First-principles data

- MoP [P-6m2, hexagonal], Co in solid solution, rich limits from the elemental reference phases or the onset of spontaneous vacancy formation, neglecting secondary compound phases: RPBE on r²SCAN geometries (remark: not checked against measurements) activation energy for interstitial diffusion at equilibrium under Mo-rich conditions, referenced to the most stable site 2.73 eV, activation energy for interstitial diffusion at equilibrium under P-rich conditions, referenced to the most stable site 3.98 eV
- Ge-Ge bond oxidation by aqueous H2O2 in wet etching of germanium (modeled as a Ge(GeH3)F2-GeH3 cluster), stepwise oxidation mechanism, 3 additional explicit waters, etchant concentration 1 mol/L: ωB97M-V/SMD//B3LYP-D4 (remark: this method missed its lab check; the change with temperature is unreliable; ωB97M-V's barriers for Ge and SiGe are far above those from measured etch rates) largest free energy barrier at 80 °C measured from the reactants or any preceding minimum 129.7 kJ mol⁻¹, common logarithm of the transition-state theory (TST) rate per bond per second in 1 molar etchant at 80 °C -6.3